| compound | case | theory | remark | minimum Ti–Si bond length [Å] | longest Ti–Si bond [Å] | Ti–O bond length to the adsorbate [Å] |
|---|---|---|---|---|---|---|
| clean (001) face of TiSi₂ in the C54 structure | surface Ti atom (bonded to 8 Si, and to O of the adsorbate; 0.1 Å above the adsorbate-free surface's top heavy atom) beside reacted SiMe3(OMe) (split into C3H9Si (on Si and Ti) and CH3O (on Ti)), adsorbate coverage of 0.64 per nm² | r2SCAN+rVV10 | the thin slab distorts; the surface is metastable, as it has a lower form; other products may be lower | 2.64 | 2.96 | 1.81 |